crystal & symmetry & case & theory & remark & result \\
\hline
Ag$_{3}$PtAlGa & Pm, no. 6 & - & WC & - & electronic DOS in a window of about ±0.4 eV centered on the Fermi energy 0.278 states/eV per atom \\
Cs$_{2}$TaBrCl$_{3}$I$_{2}$ & Fmm2, no. 42 & - & HSE06 & - & ΔH$_{f}$ -1.5 eV atom⁻¹ \\
(010)-oriented CaAg$_{3}$Ga$_{3}$ surface & P2$_{1}$/m, no. 11 & 10.9 Å film & HSE12s & - & calculated energy band gap 0.0 eV \\
Na$_{2}$CdSnS$_{4}$ & I$\bar{4}$, no. 82 & point defect Sr$_{Na}$ (site 2 of 2), 1 in 8 & PBEsol & - & substitution energy E$_{sub}$ -0.9 eV \\
Ta$_{4}$MnSi & P4/mcc, no. 124 & - & PBEsol & - & electronic DOS in a window of about ±0.4 eV centered on the Fermi energy 1.009 states/eV per atom; arithmetic mean of the Voigt and Reuss shear moduli 87.75 GPa; VRH-averaged elastic modulus E 232.1 GPa; elastic stiffness c11 334.8 GPa; elastic stiffness c12 161.8 GPa; elastic stiffness c13 168.0 GPa \\
BaFeS$_{2}$O$_{8}$ & P$\bar{3}$, no. 147 & neutral point defect V$_{O}$ (4-fold site), 36-atom cell, from the pure elements & r2SCAN & - & formation energy 2.9 eV \\
TiNbGe & P4/nmm & (101) surface, 9.7 Å film & r2SCAN & - & work function φ 3.2 eV \\
Ti$_{2}$GaC & R3m, no. 160 & - & HSE06 & doubtful: it includes the strain energy of another functional's geometry & ΔH$_{f}$ -0.9 eV atom⁻¹ \\
PbCdBr$_{2}$I$_{2}$ & C2/m, no. 12 & - & PBEsol+D3(BJ) & - & CBM effective mass 0.39 m_0 \\
2H-VSe2 & P63/mmc & sheet, 1 layer & r²SCAN+D3(BJ)-ATM & - & largest single-site spin moment (m$_{max}$) 1.113 μ_B; orbital moment m$_{orb}$ of the most strongly magnetic element -0.010 μ_B \\
Sr$_{5}$Ga$_{9}$ & R$\bar{3}$m, no. 166 & point defect K$_{Sr}$ (16-fold site), 1 in 10 & r²SCAN+SOC & - & electronic DOS in a window of about ±0.4 eV centered on the Fermi energy 0.367 states/eV per atom \\
(100)-oriented CdHg$_{2}$S$_{3}$ surface & Imm2, no. 44 & 12.4 Å film & r²SCAN+rVV10 & - & γ$_{surf}$ 0.4 J/m^2 \\